[r2SCAN] Sr2SiS3F2 (space group Pnma): cell volume per atom = 19.7 Å³/atom
[r2SCAN] Al2Ba3Ge2 (space group Immm): ρ_el-ph (T = 300 K, lowest-resistivity direction) = 50.78 micro-ohm cm, resistivity anisotropy ρ_max/ρ_min = 21.43, electrical resistivity due to phonon scattering at 77 K, calculated with Ziman's formula and the r2SCAN functional = 18.34 micro-ohm cm, phonon-limited temperature coefficient of resistivity α (r2SCAN, 300 K) = 0.355 % per K, Drude momentum relaxation time at T = 300 K calculated with r²SCAN = 11.3 fs, intraband plasma energy at the r2SCAN level = 2.07 eV
[PBEsol] Pd6Zn2SiP (space group P4mm): cell volume per atom = 14.5 Å³/atom
[r2SCAN] BeLi4GeSi2 (space group P3m1): D_calc = 2.21 g/cc, atomization energy per atom = 3.07 eV per atom, electronic DOS g(E_F) = 0.122 per eV per atom
[r2SCAN+rVV10] In3AsTe2I2 (space group P3m1): calculated bandgap = 0.80 eV
[PBEsol] Th3C2Te (space group P-3m1): magnetic moment = 0.00 μB/atom
[r2SCAN] SnAuTb3S7 (space group P63): hydrostatic piezoelectric charge coefficient = 11.1 pC/N, lowest eigenvalue of the piezoelectric strain tensor d_3jk (field along polar axis 3) = -10.3 pC/N, max. piezoelectric shear coefficient d_shear = 33.6 pC/N, maximum thickness-shear electromechanical coupling coefficient k² = 11.3 %
[r2SCAN+rVV10, for the best-conducting or the mean polarisation] GaPdO2 (space group R-3m), wavelength: 633, thickness: 10: lowest plasmon resonance energy (max-conductivity or avg. polarization) = 3.07 eV, ħω at interband Im ε = 1 (best-conducting or mean polarization) = 0.59 eV
[r2SCAN] montroydite (mercuric oxide) (space group Pnma): CBM effective mass = 1.23 m0
[r2SCAN] CsBiS2O8 (space group P-3): ion-clamped dielectric constant = 2.83
[r2SCAN+rVV10] YSbO3 (space group P21/c): cell volume per atom = 16.2 Å³/atom
[r2SCAN] RhAsS (space group Pca21): cell volume per atom = 16.3 Å³/atom
[r2SCAN] BaCo2Ga6Al3 (space group P6/mmm): E_f = -0.39 eV per atom
[r2SCAN+rVV10] In3Te4 (space group R-3m): spectral width of the hyperbolic region = 0.40 eV, chroma = 7, perceptual lightness L* = 71, a* value = 0.00, colour coordinate b* = -7, lowest principal plasma energy = 1.61 eV
[Boltzmann equation in PET-MAD, on a structure that the potential relaxed and DFT didn't] SnK2As2 (space group Ibam), temperature: 300: MLIP-BTE ⟨κ_lat⟩ at 300 K = 0.59 W/m-K, phonon thermal conductivity in the direction of highest conductivity at 300 K from Boltzmann transport calculations with an ML potential = 0.84 W/m-K, smallest principal value of the MLIP-based BTE lattice thermal conductivity tensor at 300 K = 0.38 W/m-K, highest-to-lowest directional ratio of lattice thermal conductivity κ_l at 300 K obtained by solving the BTE with a machine learning potential (MLP) = 2.21, isotropic average of κ_l at 300 K in the absence of isotopic disorder (MLFF-based Boltzmann transport calculation) = 0.60 W/m-K, average fractional linewidth Γ/ω at T = 300 K from the phonon BTE with an ML potential = 7.6 %
[r2SCAN] Li3Sc3AlGe2 (space group P-62m): magnetic moment = 0.00 μB/atom